{"formula": "FeNiZn2", "sg": "P4/mmm", "xc": "r²SCAN", "L*": 77, "a* coordinate in CIELAB color space": 0.00, "CIE 1976 b* coordinate": 4, "chroma in the CIE L*a*b* colour space": 4}
{"formula": "Mg2AuGa", "sg": "P21/m", "xc": "r²SCAN", "real dielectric function ε_1(633 nm)": -8.2, "imaginary part of the dielectric function at 633 nm": 18}
{"formula": "Mn3Al5", "sg": "Cmmm", "xc": "r²SCAN", "single-crystal elastic constant C11 [GPa]": 187, "single-crystal elastic constant C12 [GPa]": 60.0, "single-crystal elastic constant C13 [GPa]": 56.9, "single-crystal elastic constant C22 [GPa]": 181, "single-crystal elastic constant C23 [GPa]": 52.8, "single-crystal elastic constant C33 [GPa]": 184}
{"formula": "YTaO2(TeO3)2", "sg": "Cmce", "xc": "r²SCAN", "E_f [eV per atom]": -2.3}
{"formula": "Sb2Se2S", "sg": "R-3m", "xc": "r2SCAN+rVV10", "incompressibility [GPa]": 36}
{"formula": "La6FeGe2S14", "sg": "P3", "xc": "r²SCAN", "electron density-of-states effective mass [m_0]": 3.9, "effective conduction band density of states (300 K) [cm^-3]": 1.9e+20, "energy of the next same-spin conduction band above the lowest conduction band [eV]": 0.31, "spin splitting between the conduction band edges [eV]": 0.50, "hole mass [m_0]": 6.8, "effective hole mass for density of states calculations [m_0]": 4.5}
{"formula": "Ba3SrMg8", "sg": "P3m1", "xc": "r²SCAN", "interband contribution to ε_2 at 0.5 eV": 79, "interband contribution to ε_2 at 0.75 eV": 65, "interband contribution to ε_2 at 1 eV": 44, "interband contribution to ε_2 at 1.25 eV": 30, "interband contribution to ε_2 at 1.5 eV": 17, "interband contribution to ε_2 at 2 eV": 8.0}
{"formula": "Hf4Co2Zn5", "sg": "P2/m", "xc": "r²SCAN", "plasma frequency ω_p [eV]": 2.80, "rms electron group velocity at E_F [×10⁵ m/s]": 3.05, "bulk resistivity × electron mean free path [×10⁻¹⁶ Ω m²]": 20.7, "min. plasma freq. [eV]": 2.27, "largest principal plasma frequency [eV]": 3.46, "ρλ product along the best axis [×10⁻¹⁶ Ω m²]": 15.7}
{"formula": "Y6Ni13Al4", "sg": "Im-3m", "xc": "r²SCAN", "Y 4d contribution to N(E_F) in states per eV per Y atom": 0.38, "Ni 3d contribution to N(E_F) in states per eV per Ni atom": 0.23, "Al 3p contribution to N(E_F) in states per eV per Al atom": 0.34}
{"formula": "C26H26F2O2Ti", "sg": "C2", "xc": "r2SCAN+rVV10", "H–C nearest-neighbor distance [Å]": 1.08, "C–O nearest-neighbor distance [Å]": 1.36, "minimum C–C interatomic distance [Å]": 1.39, "Ti–F nearest-neighbor distance [Å]": 1.86}
{"formula": "LaAl2CmO6", "sg": "Imm2", "xc": "HSE", "calculated E_g^dir [eV]": 4.85, "calculated band-gap energy (incl. SOC) [eV]": 4.49}
{"formula": "Sr2Pd2Ga", "sg": "C2/c", "xc": "r²SCAN", "E_f [eV per atom]": -0.7}
{"formula": "CsCd2ScBr8", "sg": "C2/m", "xc": "r2SCAN+rVV10", "b-axis electron effective mass [m_0]": 0.79, "electron m* (∥ a) [m_0]": 1.2, "m_e* (⊥ ab) [m_0]": 19}
{"formula": "Th6Cd23", "sg": "Fm-3m", "xc": "r²SCAN", "fractional change in magnetic moment per fractional change in volume": -0.24, "bulk modulus [GPa]": 71.8}
{"formula": "VSe2", "sg": "Cmce", "xc": "r2SCAN+rVV10 shifted to the HSE06 gap", "calculated absorption onset relative to the band gap [eV]": 0.21, "direct absorption edge (α = 10 μm⁻¹) [eV]": 1.48, "α_dir(589 nm) [per μm]": 38, "ideal solar cell efficiency η (thickness L = 0.5 μm, direct absorption) [%]": 20.3}
{"formula": "Sr3BiP", "sg": "Pnma", "xc": "r2SCAN+rVV10", "B/G": 1.92, "longitudinal sound velocity [km s⁻¹]": 3.60, "shear wave velocity [km s⁻¹]": 2.00, "average elastic wave velocity v_m [km s⁻¹]": 2.22, "T_D [K]": 199, "amorphous limit of the lattice thermal conductivity [W/(m K)]": 0.38}
{"formula": "Cs2PdBr4", "sg": "P4/mmm", "xc": "r2SCAN+rVV10", "energy above the convex hull [meV/atom]": 21, "E_coh per atom [eV per atom]": 3.07, "ρ [g/cm3]": 4.03}
{"formula": "PtCuZnAl", "sg": "F-43m", "xc": "r²SCAN", "reflectance (λ = 450 nm) [%]": 36, "reflectance (λ = 550 nm) [%]": 63, "reflectance (λ = 633 nm) [%]": 89, "reflectance (λ = 650 nm) [%]": 90}
{"formula": "YPdCu", "sg": "P-6m2", "xc": "r²SCAN", "interband contribution to ε_2 at 3 eV": 12, "interband contribution to ε_2 at 5 eV": 7.1}
{"formula": "RhGaGe2", "sg": "Cmcm", "xc": "r²SCAN", "number of electrons in occupied 4s states per Ge atom": 1.4, "DOS-weighted average of E − E_F over occupied Ge 4s states [eV]": -8.88, "number of electrons in occupied 4p states per Ge atom": 2.6, "DOS-weighted average of E − E_F over occupied Ge 4p states [eV]": -4.52}
{"formula": "Cs2Hg2NiBr8", "sg": "P-1", "xc": "HSE", "calculated band gap [eV]": 2.7}
{"formula": "IrP3O9", "sg": "Cc", "xc": "r²SCAN", "electron effective mass m* [m_0]": 5.50}
{"formula": "Mg7Sn", "sg": "P-6m2", "xc": "r²SCAN", "electronic density of states at the Fermi level N(E_F) [per eV per atom]": 0.43}
{"formula": "RbHgBrCl2", "sg": "Cmcm", "xc": "r2SCAN+rVV10", "b-axis electron effective mass [m_0]": 0.41, "electron m* (∥ a) [m_0]": 0.51, "effective electron mass in the c direction [m_0]": 0.59}
{"formula": "Ti9C4O2", "sg": "P-3c1", "xc": "r²SCAN", "Ti 3d contribution to N(E_F) in states per eV per Ti atom": 1.00, "C 2p contribution to N(E_F) in states per eV per C atom": 0.11, "O 2p contribution to N(E_F) in states per eV per O atom": 0.073}
{"formula": "C10H8Br4CdN2", "sg": "P21/c", "xc": "r2SCAN+rVV10", "electron density-of-states effective mass [m_0]": 6.8, "effective conduction band density of states (300 K) [cm^-3]": 4.4e+20, "gap to the next-higher conduction band [eV]": 0.00, "hole mass [m_0]": 1.3, "effective hole mass for density of states calculations [m_0]": 5.0, "N_V (300 K) [cm^-3]": 2.8e+20}
{"formula": "CaAlSi", "sg": "P63/mmc", "xc": "r²SCAN", "interband contribution to ε_2 at 0.5 eV": 1.7, "interband contribution to ε_2 at 0.75 eV": 25, "interband contribution to ε_2 at 1 eV": 22, "interband contribution to ε_2 at 1.25 eV": 13, "interband contribution to ε_2 at 1.5 eV": 12, "interband contribution to ε_2 at 2 eV": 12}
{"formula": "V4AuInC2", "sg": "P-6m2", "xc": "r²SCAN", "V 3d contribution to N(E_F) in states per eV per V atom": 0.97, "Au 5d contribution to N(E_F) in states per eV per Au atom": 0.20, "In 5s contribution to N(E_F) in states per eV per In atom": 0.007, "In 5p contribution to N(E_F) in states per eV per In atom": 0.095, "C 2p contribution to N(E_F) in states per eV per C atom": 0.041}
{"formula": "C10H10F4N3NbO", "sg": "Cc", "xc": "HSE", "calculated band gap [eV]": 3.6}
{"formula": "Tl2MgGeSe4", "sg": "I-42m", "xc": "r2SCAN+rVV10", "energy separation ΔE to the next valence band [eV]": 0.66}
{"formula": "Mg2MnRhAs2", "sg": "Ibam", "xc": "r²SCAN", "Mn–As nearest-neighbor distance [Å]": 2.53, "Rh–As nearest-neighbor distance [Å]": 2.64, "Mg–As nearest-neighbor distance [Å]": 2.67}
{"formula": "Fr2KDyCl6", "sg": "Fm-3m", "xc": "r2SCAN+rVV10 shifted to the HSE06 gap", "direct absorption edge (α = 10 μm⁻¹) [eV]": 6.80, "α_dir(589 nm) [per μm]": 0.00, "ideal solar cell efficiency η (thickness L = 0.5 μm, direct absorption) [%]": 0.0}